Simulation summary

| Compound | Symmetry | Case | Method | Remark | Result |
|---|---|---|---|---|---|
| Cd5HgO6 | C2/m | (010) surface, 15.0 Å film | optPBE-vdW | - | electronic DOS in a window of about ±0.2 eV centered on the Fermi energy 0.165 states/eV per atom |
| 2H graphite (carbon) | - | - | r2SCAN+rVV10 | doubtful | 193 nm extinction coefficient 0.668 |
| BiFrZn | #187 | - | PBEsol | - | bulk modulus K 22 GPa |
| Mg2IrZn2 | C2/c | In substituting for Zn, 1 in 12 | r2SCAN+rVV10 | - | ΔE<sub>sub</sub> 0.24 eV |